First-principles data

PBEsol gives Au3AgBi2In2 [Cm] a density of 12.24 g/cm³, a mean distance to the nearest neighbour of 2.806 Å, a lattice constant a of 9.117 Å, a lattice constant b of 9.656 Å, a lattice constant c of 9.387 Å and a β of the conventional cell of 117.9 °. PBEsol gives orthorhombic Fe4Ag3Pt2 [Imm2, No. 44] a density of 12.25 g/cm³, a mean distance to the nearest neighbour of 2.548 Å, a lattice constant a of 3.860 Å, a lattice constant b of 8.096 Å, a lattice constant c of 8.127 Å and a mean distance from the Ag site to its 12 nearest neighbours of 2.760 Å. r²SCAN gives trigonal SrSbAsO6 [P-31m, No. 162] a density of 5.175 g/cm³, a mean distance to the nearest neighbour of 1.990 Å, a lattice constant a of 5.081 Å and a lattice constant c of 10.91 Å. PBEsol gives orthorhombic InNbCl5 [Imma, No. 74] a density of 2.878 g/cm³, a mean distance to the nearest neighbour of 2.483 Å, a lattice constant a of 8.319 Å, a lattice constant b of 9.470 Å, a lattice constant c of 11.28 Å and a mean distance from the Cl site to its first shell of neighbours of 2.389 Å. r²SCAN predicts that Na4Co7O16 [P21] has a density of 4.343 g/cm³, a mean distance to the nearest neighbour of 1.864 Å, a lattice constant a of 8.240 Å, a lattice constant b of 8.413 Å, a lattice constant c of 8.389 Å and a β of the conventional cell of 91.02 °. PBEsol gives rhombohedral Na3InCl6 [R-3, No. 148] a density of 2.632 g/cm³, a mean distance to the nearest neighbour of 2.594 Å, a lattice constant a of 7.007 Å, a lattice constant c of 17.65 Å and a mean distance from the In site to its 6 nearest neighbours of 2.521 Å. r²SCAN predicts that rhombohedral Ti2InN [R-3m, No. 166] has a density of 6.500 g/cm³, a mean distance to the nearest neighbour of 2.317 Å, a lattice constant a of 3.067 Å, a lattice constant c of 21.12 Å and a mean distance from the In site to its 12 nearest neighbours of 3.026 Å. Experiment gives Ti2InN (P63/mmc) a density of 6.54 g/cm³ (theoretical density from lattice parameters). PBEsol gives orthorhombic NaZnGa2 [Cmcm, No. 63] a density of 5.180 g/cm³, a mean distance to the nearest neighbour of 2.660 Å, a lattice constant a of 4.324 Å, a lattice constant b of 9.971 Å, a lattice constant c of 6.776 Å and a mean distance from the Na site to its 17 nearest neighbours of 3.252 Å.